When ErGa2 (P6/mmm) is calculated with LDA, the density of states within about 0.2 eV of the Fermi energy is 4.571 states/eV per atom, the Fermi-surface average of vF is 0.668 10⁵ m/s, the spin polarization near the Fermi level is -89.46 % and the largest atomic spin magnetic moment is 2.415 Bohr magnetons.
We ran PBE on Sc3Al2N5 (Immm) (-1% biaxial strain in the (001) plane) and found that its calculated Eg (direct) is 0.997 eV.